formula  space group  case  method  remark  result
CuPd  Pm-3m  under uniaxial tension along [100], all other stress components relaxed  DFT (r2SCAN)  past the first instability in r2SCAN  lowest normal-mode frequency of a small supercell at tensile strain ε = 3.1% (centre-of-mass translations omitted, negative for an unstable mode) -0.36 THz; lowest normal-mode frequency of a small supercell at tensile strain ε = 3.8% (centre-of-mass translations omitted, negative for an unstable mode) -0.70 THz; lowest normal-mode frequency of a small supercell at tensile strain ε = 4.4% (centre-of-mass translations omitted, negative for an unstable mode) -0.90 THz; lowest normal-mode frequency of a small supercell at tensile strain ε = 5.6% (centre-of-mass translations omitted, negative for an unstable mode) -1.15 THz
wurtzite ZnO(10-10), hydroxylated with 3.0 nm⁻² terminal OH, 3.0 nm⁻² bridging OH and 3.0 nm⁻² H2O  -  reaction O-H* + MgCp2 → O-Mg(C5H5)* + CpH (first ligand exchange), in-plane supercell area 1.34 nm²  transition-state theory on HSE06-D3(BJ)//r²SCAN+rVV10  r2SCAN+rVV10 missed its lab check on barriers; a higher saddle may lie on the way; other bonds change too  log10 of the surface reaction rate constant in s⁻¹, starting from the adsorbed state, at 100 °C 7.1; log10 of the surface reaction rate constant in s⁻¹, starting from the adsorbed state, at 200 °C 8.4; log10 of the surface reaction rate constant in s⁻¹, starting from the adsorbed state, at 300 °C 9.2; log10 of the surface reaction rate constant in s⁻¹, starting from the adsorbed state, at 400 °C 9.8
Si-substituted AlP (F-43m, Al-site dopant fraction 6.25%, dopant concentration 1.5×10²¹ cm⁻³)  -  periodic neutral impurities, r2SCAN lattice of the undoped host, spin-orbit coupling neglected  DFT (r2SCAN)  not checked against measurements  Fermi level position above the CBM 0.467 eV
a-InGaZnO (In:Ga:Zn = 1:4:1)  -  O atom (bonded to 1 In, 2 Ga and 1 Zn; 3.25 Å from the defect) at an O vacancy holding one H (charge -1; as H on metal; the missing O was bonded to 3 Ga; nearest metals Ga at 1.5 Å, Ga at 2.1 Å, Ga at 2.4 Å, Ga at 3.7 Å and Ga at 3.8 Å)  DFT (r2SCAN)  not checked against measurements; a learned potential made the glass; metals trap two of the electrons, and in HSE06 such forms are almost never as stable as charge +1; without the cell's charged background, about 0.2 eV higher per unit of positive charge; with the core hole its sign may differ  O 1s binding energy shift without final-state effects, relative to the O average in the defect-free film -0.16 eV; change in the atom's initial-state O 1s binding energy on introducing the defect -0.13 eV
InP  -  S(P)-V(P), ground-state configuration along the migration path  hybrid DFT (HSE06)  the pair may not be bound; the same calculation in r2SCAN missed its lab check  V_rel (q = +2, E_F = VBM) -2.6 Å³; V_rel (q = +2, E_F = CBM) 25.8 Å³
RP-phase Sr4Hf3O10  -  epitaxial (001) film at 0% misfit strain, P21/c symmetry, axes referred to the undistorted Ruddlesden-Popper cell, a ≤ b  DFT (LDA)  the same calculation in r2SCAN+rVV10 missed its lab check; the Ruddlesden-Popper cell can't hold tilts that may lower it; r2SCAN+rVV10 missed a lab check of how strain shifts anatase's soft mode  soft-mode frequency ω_s in the a direction 132 1/cm; soft-mode frequency along the b axis 132 1/cm; soft-mode frequency along the c axis 149 1/cm; proportion of the ionic dielectric response along a arising from the soft phonon 0.16; fraction of the b-axis ionic permittivity due to the soft mode 0.16; relative weight of the soft mode in the phonon part of the permittivity (E ∥ c) 0.16
gas-phase dissociative ionization e⁻ + InCp3 → InCp2⁺ (rearranged) + Cp + 2 e⁻  -  -  ωB97M-V//ωB97X-D3(BJ)  not checked against measurements  minimum energy thermochemically required for the reaction at 0 K 8.24 eV
tetragonal (P4mm) PbZr0.5Ti0.5O3(001) sandwiched between short-circuited Pt(001) electrodes  -  16 cation planes thick, ending in (Zr,Ti)O2 below and PbO above, ordered alloy, fcc Pt strained to fit the film, abrupt single-domain model, polarized toward the top interface, at the interface that the polarization points away from  r²SCAN+rVV10  not checked against measurements  interlayer spacing between the last cation layer of the film and the first electrode layer 2.37 Å; Δz_buckling (first electrode layer) 0.01 Å; Bader charge per unit area of the electrode half nearer the interface 1.33 e/nm²; average Bader charge of the film's outermost O atoms -1.13 e; z(outermost O) − z(outermost cations) in the film (z pointing outward) 0.30 Å